Computed values

When a vacuum-separated HfO2 (001) slab containing 6 cation layers and constructed from the monoclinic structure (space group P21/c) (2 × 1 lateral supercell, no passivation, Nb_Hf ×1 and N_O ×1 per 53 Å² cell, dopants in the mid-slab layers) is calculated with r²SCAN+rVV10 (remark: not checked against measurements), the shortest interatomic distance between Nb and N is 1.93 angstrom and the change in bond vectors far from the dopant atoms (mean) is 0.01 angstrom. When an O atom (in OH; bonded to H, and to Pt of the surface) of reacted acetic acid (split into C2H3O (on O and Pt) and OH (on Pt)) on Pt(111)-(2×2)-O (θ = 1/4, fcc sites) (at a coverage of 0.94/nm²) is calculated with r²SCAN+rVV10 (remark: other products may be lower), the r(O-H) is 0.97 angstrom, the adsorbate–substrate bond distance d(O–Pt) is 1.98 angstrom and the height along the surface normal, measured from the adsorbate-free slab's topmost heavy atom is 0.9 angstrom. When a Rh dopant on a Si site in 4H-carborundum (4H polytype, Si(h) site, q = 0, S = 1/2, symmetry ~Cs) is calculated with PBEsol on HSE06 geometries, the total spin population on the C atoms is 0.46 electrons, the total spin population on the Rh atoms is 0.34 electrons and the total spin population on the Si atoms is 0.20 electrons. We ran DFT-r2SCAN on a Re dopant on an Al site in w-aluminium nitride (in the q = +4 charge state) (remark: such values missed their lab check) and found that its initial-state N 1s core-level binding energy shift relative to the pristine crystal, averaged over 3 atoms at 1.8 Å from the defect center (lower value of 2 inequivalent site types at that distance) is 4.57 eV, its initial-state N 1s core-level binding energy shift relative to the pristine crystal for an atom 1.8 Å from the defect center (higher value of 2 inequivalent site types at that distance) is 4.73 eV and its defect-induced change in the 1s binding energy of one nitrogen atom 3.0 Å from the center of the defect (initial-state model, relative to the perfect crystal) is 2.20 eV. We ran LAK + Landauer transport on F at the Σ7(321)[-111] symmetric tilt GB in fcc Cu (substituted for Cu, areal solute concentration 4.18 atoms/nm²) (remark: the same calculation in r2SCAN missed its lab check on pure metals' clean boundaries; may not be converged) and found that its additional specific resistance due to the solute is 0.47 fΩ m², its specific resistance (resistance × area) is 0.632 fΩ m², its average reflection probability R is 41.9 % and its Landauer conductance per unit area is 0.6628 ×10¹⁵ S/m². We ran HISS on Mg on Ga's site near the interface of amorphous SiO2 on amorphous InGaZnO4 (2.7 Å into the amorphous InGaZnO4 from interface 1) (remark: one site in one model; involves a charge at which the stack's own anions bond to each other; the same calculation in HSE06 missed its lab check) and found that its Fermi level above the amorphous InGaZnO4 VBM at which charge states +1 and -1 have equal formation energy is 1.55 eV. We ran DFT-HSE06 on a Li dopant on a Ga site neighboring a Mn dopant on a Ga site in hexagonal gallium mononitride (defect charge -2, total spin 2, approximate point group Cs) and found that its total spin population on the Ga atoms is 0.11 electrons, its total spin population on the Li atoms is 0.00 electrons, its total spin population on the Mn atoms is 3.88 electrons and its total spin population on the N atoms is 0.02 electrons. When a La dopant on a Hf site neighboring a vacant O site in ordered Hf0.5Zr0.5O2 (Pc) (polar orthorhombic phase, Hf and Zr in alternate (001) planes, charge +2, spin 1/2, on the O site with 2 Hf and 1 Zr at a mean 2.11 Å, about C1 symmetry, nucleus: O with 1 Hf at 2.01 Å, 1 Zr at 2.15 Å and 1 La at 2.46 Å, 2.33 Å from the atom with the most spin) is calculated with r²SCAN on HSE06 geometries (remark: the defect's images may have set the spin's place), the quadrupolar coupling constant χ of oxygen-17 is -4.85 MHz and the spin-up minus spin-down electron count in the atom's Voronoi cell is 0.312 electrons. When Al(N(CH3)2)Cl adsorbed on Al-terminated Ni2Al3(10-11) is calculated with rev-vdW-DF2, the Bader net charge Q_ads is -0.68 e, the work-function difference between the surface with and without the adsorbate, one adsorbate per 1.21 nm² is 0.31 eV and the highest harmonic vibrational frequency of the adsorbate is 2992 1/cm. When gas-phase electron-impact dissociative ionization of ScCl3·py to neutral ScCl3 + pyridine⁺, with 2 electrons outgoing (py: pyridine) is calculated with B2GP-PLYP-D3(BJ)//ωB97X-D3(BJ) (remark: not checked against measurements), the thermodynamic threshold energy at 0 K is 10.98 eV. We ran DFT-r2SCAN on a Mo dopant on an Al site in α-aluminum(III) oxide (N↑ − N↓ equivalent to 3 μB at q = 0 and 2 μB at q = -1) (remark: such values missed their lab check) and found that its free-to-bound emission linewidth at 0 K (hole capture in charge state -1) is 0.73 eV. When a Ga atom (bonded to 4 O at 1.84 to 1.96 Å) in amorphous 3:2:1 indium-gallium-zinc oxide (quenched sample no. 6, free of defects) is calculated with LAK on r²SCAN geometries (remark: such values missed their lab check; a learned potential made the glass), the quadrupole interaction constant C_Q of the ⁷¹Ga nucleus is -21.1 MHz. We ran r²SCAN+rVV10 on the etch step F2(g) → 2 F (together on the site's own Ge), with the surface's Ge-Ge (the named bond) and Ge-Ge (the named bond) parted, which frees GeBr2F2 (the first reaction of F2 near the Ge-Ge back bond of (*Ge)2GeBr2; once the site has reacted with 1 Br2) on Ge(111) whose top-layer Ge atoms each carry one Br (surface area of 1.25 nm² per cell) (remark: this method missed its lab check on barriers; a higher saddle may lie on the way; an adsorbed atom starts beneath the surface; another bond may react more easily; includes the strain of a crowded layer; no saddle was found; the saddle covers only a later part of the step) and found that its activation barrier relative to the initial state is 0.00 eV. When gas-phase ligand exchange between GeH2(CH2CH3)2 and Zn(C2H5)2 to form GeH(CH2CH3)3 and ZnH(C2H5) is calculated with r²SCAN-D4//ωB97X-D3(BJ) (remark: not checked against measurements), the activation enthalpy at 298 K relative to the separated reactants on the singlet surface is 114.6 kJ/mol. When an ordered monolayer of C6H6O (R-OH → RO* + ½ H2, R = phenyl) on clean Ir(111) is calculated with optB88-vdW on rev-vdW-DF2 geometries (remark: not checked against measurements; a thicker slab probably binds a little more strongly; a small difference, which magnifies errors; at one density or more, a ring has leant over, and binds through its carbons), the energy change per molecule added on taking the packing density from 3.93 to 4.49 per nm² (negative if energy is released) is 2.7 eV. When a Ga interstitial in zinc-blende gallium monophosphide (F-43m) (N↑ − N↓ equivalent to 0 μB at q = +1 and 1 μB at q = 0) is calculated with DD-r²SCAN (remark: one charge is never the lowest (negative U); such values missed their lab check), the vertical electron photoionization energy of the defect in charge state 0 is 1.32 eV and the vertical transition energy for radiative hole capture, initial charge state 0 is 1.04 eV. When interstitial H near the interface of SiO2 on relaxed Si0.25Ge0.75(001) (2.8 Å into the amorphous SiO2 from interface 2, bonded to 1 Ge at charge +1, bonded to 1 H at charge -1) is calculated with DFT-r2SCAN (remark: one site in one model; shallow levels aren't counted; the defect moves or rebonds away from this site), the thermodynamically stable charge state for E_F at the Si0.25Ge0.75 valence band maximum is 0.00 e and the favored charge state under n-type-limit conditions, E_F = E_C of Si0.25Ge0.75 is -1 e. When Ga on Zr's site next to Sc on Zr's site in monoclinic ZrO2 (P21/c) (charge -1, spin 1/2, about C1 symmetry, nucleus: Zr with 7 O at 2.05 to 2.27 Å, 3.68 Å from the atom with the most spin) is calculated with r²SCAN on HSE06 geometries (remark: this charge is never the stable one; the isotropic part lacks core polarization; in a test radical the isotropic part was over 25% off the all-electron value), the anisotropic component (A∥ − A_iso)/2 of the ⁹¹Zr hyperfine tensor is -0.12 MHz. We ran PBEsol (partly with r²SCAN force constants) + T-matrix and Boltzmann transport on a vanadium dopant on an In site in IGZO (R3m) (ordered host, 1×10²⁰ defects per cm³ in charge state +2, excluding free-carrier scattering) (remark: the same calculation in r2SCAN missed its lab check on dopants that give free carriers; the defect's scattering is probably a little low; the change in the bonds probably reaches beyond the atoms calculated; the real, disordered material conducts heat much less well) and found that its mean phonon relaxation rate due to defect scattering at 1 THz is 1.3 ns⁻¹ and its mean phonon relaxation rate due to defect scattering at 1.5 THz is 7.2 ns⁻¹. When an O atom (bonded to 4 In; 2.36 Å from the defect) at an O vacancy (charge 0; the missing O was bonded to 3 In; nearest metals In at 1.7 Å, In at 2.0 Å, In at 2.2 Å, In at 3.2 Å and In at 3.3 Å) in amorphous InGaO_x (In/Ga = 2/1) is calculated with DFT-r2SCAN (remark: such values missed their lab check; a learned potential made the glass), the NQCC C_Q for ¹⁷O is -1.65 MHz and the asymmetry parameter η of the electric field gradient tensor is 0.86. We ran PBEsol ΔSCF on r²SCAN+rVV10 geometries on an N atom (bonded to 2 H and C, and to Si of the surface; donating an H bond to O) of intact adsorbed (3-aminopropyl)triethoxysilane on F/a-SiO2 at 4.1 F atoms nm⁻² (at a coverage of 0.69/nm²) (remark: its lab check passed, but had no case like this; one small patch, and a learned potential made the glass; the surface is metastable, as it has a lower form) and found that its E_B(N 1s) (adsorbate-free surface E_vac = 0, calibrated to one experimental line) is 406.22 eV. We ran RPBE on rescaled r²SCAN geometries on H trapped at a vacancy of N in Ta4N3 (I4/mmm) (lowest-energy N site, H coordinated by 6 Ta, vacancy formation energy included, H referenced to H2 gas and N to the pure element) (remark: not checked against measurements; a site further from the vacancy may bind it more) and found that its heat of solution without zero-point correction is 1.33 eV and its solution energy E_sol with r²SCAN ZPE is 1.37 eV. When Al(C2H5)2(acac) adsorbed on Al/Cu-terminated η2-CuAl(001) (axes b < c < a) (acac: acetylacetonate) is calculated with rev-vdW-DF2, the shortest interfacial C–Al bond, adsorbate C to surface Al is 2.13 angstrom, the shortest interfacial O–Al bond, adsorbate O to surface Al is 1.87 angstrom, the longest intra-adsorbate Al-C bond length is 2.00 angstrom, the longest carbon-carbon bond length in the adsorbate is 1.54 angstrom, the aluminum–oxygen bond length in the adsorbate is 1.88 angstrom and the longest intra-adsorbate C-O bond length is 1.50 angstrom. We ran DFT-r2SCAN on nickel disilicide (Fm-3m) (fluorite structure, (111)[11-2] shear, other stress components relaxed) and found that its strain normal to the shear plane at 21% shear strain is 1.2 %, its strain normal to the shear plane at 23.8% shear strain is 1.4 %, its strain normal to the shear plane at 24.5% shear strain is 1.4 %, its strain normal to the shear plane at 25.4% shear strain is 1.4 %, its strain normal to the shear plane at 26.2% shear strain is 1.5 % and its strain normal to the shear plane at 28% shear strain is 2.1 %. When an O vacancy with added H near the interface of Al2O3 on cation-terminated In0.5Ga0.5As(001) (0.1 Å into the In0.5Ga0.5As from interface 1, the upper cation-terminated (001) face of In0.5Ga0.5As against Al2O3) is calculated with DFT-HSE06 (remark: one site in one model; the passivant doesn't stay bonded at the defect; this method missed its lab check), the one third of the trace of the 115In hyperfine tensor A, atom with the most spin, charge state 0 is 8494.8 MHz. When aqueous HCl-assisted H2O2 oxidation of the Ge-H bond of Ge(SiH3)3-H, a cluster model for SiGe (3 additional explicit water molecules, 1 M preassociated etchant, single-step oxidation) is calculated with ωB97M-V/SMD//B3LYP-D4 (remark: this method missed its lab check; ωB97M-V's barriers for Ge and SiGe are far above those from measured etch rates), the in vacuo electronic energy contribution to the free energy of activation at 25 °C is 53.0 kJ/mol, the implicit-solvent correction to the activation free energy at 25 °C is 28.9 kJ/mol, the zero-point vibrational energy (ZPVE) contribution to the Gibbs energy of activation at 25 °C is -6.9 kJ/mol, the thermal enthalpy term ΔH‡_therm of the Gibbs energy of activation at 25 °C is 3.1 kJ/mol and the contribution of the entropy of activation to ΔG‡ at 25 °C (−TΔS‡) is 47.1 kJ/mol. When a bilayer of GaSe-type GaInS2 (S-Ga-In-S from the bottom) on ZrS2 with its upper layer shifted 5/12 of the cell's long diagonal from AbC CaaC stacking (sites lettered bottom to top, anions in capitals, strained to a common lattice, AbC AbbA at 1/3) is calculated with r²SCAN+rVV10 (remark: not checked against measurements), the energy relative to AbC AbbA stacking is 10.56 meV per unit cell, the interlayer spacing d (between the facing atomic planes) is 3.116 angstrom and the ΔV (top vacuum − bottom vacuum) is -382.4 mV. When Rh on Ba's site in rhombohedral BaTiO3 (R3m) is calculated with r²SCAN with HSE06 band edges (remark: less sure for a partly filled d or f shell; a charge may not be stable; the host's gap is unsure), the charge-state transition level (+/0) referenced to the VBM is 2.51 eV, the donor ionization energy (+/0) is 1.45 eV, the acceptor ionization energy (0/-) is 2.71 eV and the charge-state transition level (0/-) under the CBM is 1.25 eV. When O on P's site next to P on In's site in zinc-blende InP (F-43m) (charge +3, C3v symmetry, local vibrational mode: the 4th highest of 5 found about its light atoms, mostly of atoms other than the defect's O and P, in a phonon gap) is calculated with DFT-r2SCAN, the weight in the mode's kinetic energy distribution (KED) of a single P at 2.28 Å from the defect P, highest of 3 such atoms is 0.32, the fraction of the mode's kinetic energy on one P atom 2.28 Å from the defect P (2nd largest among 3 such atoms) is 0.27 and the 3rd largest fractional contribution to the kinetic energy of the mode among the 3 phosphorus atoms 2.28 Å from the defect's phosphorus atom is 0.26. We ran DFT-r2SCAN on a Ga atom (neighbours O at 1.84, 1.85 and 1.87 Å; H at 1.64 Å; nearest metal Zn at 2.98 Å; 1.64 Å from the defect) at an O vacancy holding one H (charge +1; as H on metal; the missing O was bonded to 1 In, 1 Ga and 2 Zn; nearest metals Ga at 1.8 Å, Zn at 2.0 Å, In at 2.5 Å, Zn at 2.6 Å and Ga at 3.2 Å) in amorphous 1:1:4 indium-gallium-zinc oxide (remark: such values missed their lab check; a learned potential made the glass; the sign means little, as η is near 1) and found that its quadrupole interaction constant C_Q of the ⁷¹Ga nucleus is -5.8 MHz and its asymmetry parameter η of the electric field gradient tensor is 0.92. We ran rev-vdW-DF2 on an ordered monolayer of the thiol C7H8S (R-SH → RS* + ½ H2, R = benzyl) on clean Ag(111) (remark: this kind of calculation missed its lab check; without the metal adatoms that real thiolates bind) and found that its surface coverage that minimizes the energy per molecule (out of 3.47, 3.97 and 4.63) is 4.63 molecules/nm². When Ir on In's site in bixbyite In2O3 (Ia-3) (charge +1, spin 1/2, on the In site with 6 O at a mean 2.18 Å, about Ci symmetry, nucleus: O with 1 Ir at 2.01 Å and 3 In at 2.21 to 2.29 Å, 2.01 Å from the atom with the most spin, mean of 2 alike) is calculated with PBEsol on HSE06 geometries, the isotropic ¹⁷O hyperfine constant A_iso is -2.21 MHz, the anisotropic ¹⁷O hyperfine coupling constant b (A∥ = a + 2b) is -7.46 MHz, the quadrupolar coupling constant χ of oxygen-17 is -3.82 MHz and the spin-up minus spin-down electron count in the atom's Voronoi cell is 0.051 electrons.